DFT results

According to HSE06 on r2SCAN geometries, an In atom (bonded to 6 O; 3.65 Å from the defect) at an O vacancy (charge 0; the missing O was bonded to 2 Ga and 1 Zn; nearest metals Ga at 1.3 Å, Zn at 1.9 Å, Ga at 2.5 Å, Ga at 3.1 Å and Zn at 3.4 Å) in amorphous InGaZnO4 (a-InGaZnO4) (remark: such values missed their lab check, which had only other elements; a learned potential made the glass) has a ¹¹⁵In quadrupolar coupling constant C_Q of 250 MHz.